Computed values

With HSE06, we obtain for the Pt2Te (11-20) surface [P63/mmc] (7.8 Å thin film) (remark: doubtful: it includes the strain energy of another functional's geometry) a specific surface energy of 1.11 J m⁻².

With PBEsol, we obtain for Ge7C [P-43m] an electronic density of states near the Fermi level (within about 0.4 eV) of 0.129 states/eV per atom, a Hill shear modulus of 49.88 GPa, an E_Hill of 124.8 GPa, a highest Gamma-point phonon wavenumber of the calculated cell of 504.3 1/cm, a mixing enthalpy (reference states: C and Ge, both in space group Fd-3m) of 301.1 meV/atom and a VRH Poisson's ratio of 0.251.

With GW (G₀W₀@PBE), we obtain for the (010) surface of HgZnS2 [Pmc21] (13.8 Å film) a calculated min. direct gap of 2.112 eV.

With HSEsol, we obtain for CuHg2AlS4 [I-4] a directional harmonic mean hole mass ⟨1/mh*⟩⁻¹ of 0.387 m0.

Calculations on a substitutional manganese impurity at the iron site (Mn_Fe) in FeCo3Ga2 [P-3m1] (Mn doping level: 16.7%) with HISS yield a largest atomic spin magnetic moment of 3.833 μ_B.

Calculations on a substitutional gold impurity at the silver site (Au_Ag) (site 1 of 4) in Ag5Al7 [Pm] (1 out of 10) with rev-vdW-DF2 (remark: doubtful: it includes the strain energy of another functional's geometry) yield a substitution energy E_sub of -0.58 eV.

Calculations on V5Mn6Si [Cmmm] with PET-OMat-S (machine-learned potential) yield a V/N of 11.7 Å^3/atom.

Calculations on MnZnGa4O8 [F-43m] with BLYP (remark: doubtful: it includes the strain energy of another functional's geometry) yield a ΔH_mix relative to ZnGa2O4 (Fd-3m) and MnGa2O4 (Fd-3m) of -0.836 meV/atom.

Calculations on neutral antisite arsenic on the sulfur sublattice (As_S) (site 1 of 2) in Y8As3PS4 [R-3m] (supercell size: 32 atoms) with optPBE-vdW yield an electronic density of states near the Fermi level (within about 0.4 eV) of 0.311 states/eV per atom.

Calculations on the (10-10) surface of TaCo [P63/mmc] (4.3 Å film) with PBEsol+DMFT yield a maximum dynamically screened moment of a d shell in the paramagnetic state of 0.558 μ_B, a largest unscreened (instantaneous) d-shell local moment of 1.544 μ_B and a quasiparticle mass renormalization of 1.477.

With PBEsol, we obtain for the (10-10) surface of Sc3Ru3BP2 [P-62m] (11.3 Å film) an electronic density of states near the Fermi level (within about 0.2 eV) of 0.455 states/eV per atom.

Calculations on HfTiTe4 [P2/m] with r²SCAN+D3(BJ) yield an enthalpy of formation of -0.89 eV per atom.

Calculations on the MgTi4N5 (010) surface [Immm] (6.3 Å thin film) with r²SCAN yield an electronic density of states near the Fermi level (within about 0.2 eV) of 0.293 states/eV per atom.

With LDA, we obtain for the Ti5In4 (110) surface [I4/mmm] (21.4 Å thin film) a work function φ of 4.63 eV.

With r²SCAN, we obtain for a (100) film of Ru5Rh (about 12 Å thick ({10-11} on the underlying hexagonal axes)) a work function φ of 5.09 eV.

With r²SCAN, we obtain for a neutral I vacancy in K2LaO6I [Fm-3m] (40-atom cell) a net spin magnetic moment per cell of 1 μ_B and a largest atomic spin magnetic moment of 0.068 μ_B.